First-principles data

| formula | space group | case | theory | remark | highest spin magnetic moment among all atomic sites [μ_B] |
|---|---|---|---|---|---|
| PtNi₂F₈ | - | (001) film, ≈8-Å-thick layer with the outermost F substituted by Cl, indices in the ordered crystal's lattice basis | EV93 | - | 1.706 |
| NiSrF₄ | - | (010) film, ~7 Å thick, indexed on the ordered crystal's axes | DFT-PBEsol | not the ground state | 1.666 |
| AlGd₃O₆ | Cmc2₁ | - | DFT-PBEsol | - | 6.858 |
| wadsleyite (magnesium orthosilicate) | Imma | Nb substituting for Si (Nb_Si), 1/4 substitution | DFT-HSE06 | doubtful: two programs disagree under PBEsol | 0.731 |
| 6H-perovskite Ru₂CaBa₃O₉ | - | - | r2SCAN+rVV10 | not the ground state | 1.114 |
| Ba2LaRuO6 | P-1 | Rb substituting for Ba, 1 in 6 | DFT-PBEsol | not the ground state; doubtful: differences from other cells or methods may come from unequal k-meshes, smearings or other settings | 1.473 |
| Cr₂PbK₂O₈ | R-3m | neutral O vacancy (V_O) (site 1 of 2), calculated in a cell of 26 atoms | DFT-r2SCAN | doubtful | 1.554 |
| AlCr | Pnma | - | PBEsol+SOC | - | 0.001 |
| CoPd3Ni4 | C2/m | - | DFT-HSE06 | - | 2.341 |
| CoLaSrH₆ | F-43m | - | DFT-HSE06 | - | 1.430 |
| FeIn₂S₄ (iron indium sulfide) | I-42m | (101) face, t_film = 14.8 Å | DFT-HSE06 | - | 3.425 |
| zinc silicate-II | - | Mo substituting for Zn (Mo_Zn), 1/16 substitution | DFT-PBEsol | doubtful: two programs disagree under PBEsol | 2.164 |
| α-quartz silica | P3₂21 | Nb substituting for Si (Nb_Si), 1/9 substitution | TASK | doubtful: differences from other cells or methods may come from unequal k-meshes, smearings or other settings | 0.757 |
| CrSeBr (chromium selenide bromide) | - | sheet | DFT-PBEsol | - | 2.901 |
| BiNiCe | F-43m | - | DFT-PBEsol | - | 0.731 |
| Fe₃RuSr₄O₁₂ | P4/mmm | - | optPBE-vdW | - | 3.262 |